Simulation summary

Formula & Symmetry & Theory & Formation energy [eV per atom] \\
\hline
AlBSb2 & R3m, no. 160 & PET-MAD-S 1.6 (machine-learned potential) & 0.23 \\
Na3LiNb4N8 & R-3m, no. 166 & PBEsol & -0.95 \\